Simulation summary

crystal; space group; method; cell volume per atom [Å3/atom]
ordered Cd0.6Hg0.4S; I-4m2; PBEsol; 25.0
SrRh3Ga2; P6/mmm; r2SCAN; 17.7